orthorhombic PdSe₂, zirconium substitutional on palladium, 1 out of 8 / DFT (PBEsol) (remark: doubtful: it includes the strain energy of another functional's geometry) / substitution energy -1.6 eV